Calculated properties

compound	symmetry	system	method	remark	result
cubic boron arsenide	-	Si replacing B adjacent to Si replacing B, q = 0	DFT (r2SCAN)	such values missed their lab check; one k-point can split like atoms by about 0.3 eV	As 3d binding energy shift relative to defect-free bulk in the initial-state approximation (single atom 1.9 Å from the defect centre) -0.29 eV; mean initial-state As 3d binding energy shift of 4 atoms at 2.8 Å from the defect centre, relative to the pristine crystal 0.02 eV; As 3d binding energy shift relative to defect-free bulk in the initial-state approximation (single atom 3.5 Å from the defect centre) 0.11 eV; As 3d BE shift vs. the defect-free crystal in the initial-state approximation (single atom 3.6 Å from the defect centre, 3rd highest in value of 3 environments at this distance) -0.43 eV; initial-state As 3d core-level shift (ΔBE) from pristine bulk for one atom in the shell 3.6 Å from the defect center, ranked 2nd of the shell's 3 site classes by decreasing value -0.36 eV; initial-state As 3d core-level binding energy shift relative to pristine bulk, averaged over 2 atoms at 3.6 Å from the defect center (highest value among 3 inequivalent site types at that distance) 0.11 eV
zinc-blende aluminum arsenide	-	C replacing As adjacent to O replacing As, q = 0	DFT (r2SCAN)	such values missed their lab check; one k-point can split like atoms by about 0.3 eV	mean initial-state As 3d binding energy shift of 2 atoms at 3.1 Å from the defect centre, relative to the pristine crystal 0.05 eV; mean initial-state As 3d binding energy shift of 2 atoms at 3.5 Å from the defect centre, relative to the pristine crystal 0.17 eV; mean initial-state As 3d binding energy shift of 2 atoms at 5.1 Å from the defect centre, relative to the pristine crystal 0.01 eV; mean initial-state As 3d binding energy shift of 2 atoms at 5.5 Å from the defect centre, relative to the pristine crystal -0.08 eV; As 3d binding energy shift relative to defect-free bulk in the initial-state approximation (single atom 5.8 Å from the defect centre) 0.01 eV
zinc-blende gallium arsenide	#216	Se replacing As adjacent to Sn replacing Ga, q = 0	DFT (r2SCAN)	such values missed their lab check; one k-point can split like atoms by about 0.3 eV	mean initial-state As 3d binding energy shift of 3 atoms at 3.8 Å from the defect centre, relative to the pristine crystal -0.15 eV; mean initial-state As 3d binding energy shift of 2 atoms at 4.0 Å from the defect centre, relative to the pristine crystal 0.10 eV; mean initial-state As 3d binding energy shift of 3 atoms at 4.4 Å from the defect centre, relative to the pristine crystal -0.02 eV